Task: estimate the ωB97X-D3(BJ) result for the transition state of the gas-phase ligand exchange RuCl2(CO)3 + BH3 → RuHCl(CO)3 + BH2Cl (singlet path, step 2 of 2).
Answer: scissile Ru–Cl bond distance 2.51 Å, MBO(Ru–Cl) for the bond broken during the reaction 0.38, scissile B–H bond distance 2.44 Å, MBO(B–H) for the bond broken during the reaction 0.05, ruthenium–hydrogen distance for the bond that the reaction forms 1.61 Å and bond order (Mayer) of the Ru–H bond formed on going from reactants to products 0.84

Task: estimate the ωB97X-D3(BJ) result for gaseous RuCl2Br2 (name: dibromodichlororuthenium).
Answer: distance from central Ru to ligand Cl 2.160 Å, distance from central Ru to ligand Br 2.297 Å, bond angle ∠(Br–Ru–Br) 106 deg, smallest angle between Ru–Br and Ru–Cl bonds at the same Ru atom 109 deg, maximum Br-Ru-Cl angle 110 deg and bond angle ∠(Cl–Ru–Cl) 113 deg

Task: estimate the PBE0-D3(BJ) result for gaseous RuCl2 (remark: spin-orbit coupling is treated only roughly).
Answer: central-atom-to-ligand Ru-Cl distance 2.234 Å, intrinsic atomic orbital charge on the central Ru 0.93 e and Bader charge of the central Ru atom 1.05 e

Q: What does ωB97X-D3(BJ) give for gaseous RuCl4⁺ (doublet, cation of: ruthenium tetrachloride)?
A: The distance from central Ru to ligand Cl is 2.114 Å, the smallest angle subtended at ruthenium by two bonded chlorine atoms is 107 deg and the widest Cl–Ru–Cl angle is 111 deg.